DFT results

formula & symmetry & functional & remark & total magnetic moment per atom [μB per atom] \\
\hline
AcNiGe$_3$ & I4mm, tetragonal & r2SCAN & - & 0.00 \\
YPtP & P-6m2, hexagonal & HSE06 & - & 0.00 \\
OsSb2 & I4/mcm & r2SCAN & - & 0.00 \\
LiSi$_7$S & P-3m1, trigonal & r²SCAN+rVV10 & - & 0.00 \\
BiPa2SbO8 & I-4m2 & r2SCAN & - & 0.00 \\
Ca2H2(CN2) & P-3m1 & r²SCAN+rVV10 & - & 0.00 \\
LiCa$_2$NiN$_2$ & Pmmm, orthorhombic & r²SCAN+rVV10 & - & 0.00 \\
Sc$_2$Se$_2$BrCl & Pmm2, orthorhombic & HSE06+D3 & - & 0.00 \\
MoP$_2$Se$_2$ & P3m1, trigonal & r²SCAN+D4 & - & 0.00 \\
NaIr$_2$As$_2$ & I4/mmm, tetragonal & r²SCAN+rVV10 & - & 0.00 \\
Ru₂HoSi₂ & I4/mmm, tetragonal & r2SCAN & 4f moments left out & 0.00 \\
YBiBr$_6$ & R3, rhombohedral & r²SCAN+rVV10 & - & 0.00 \\
RaHfS$_3$ & P6$_3$/mmc, hexagonal & r2SCAN & - & 0.00 \\
LaSBr & P2$_1$/c, monoclinic & r²SCAN+D4 & - & 0.00 \\
Tl$_2$Hg$_3$Se$_4$ & C2/c, monoclinic & r²SCAN+rVV10 & - & 0.00 \\
HgInGaTe$_4$ & I-4, tetragonal & r2SCAN & - & 0.00 \\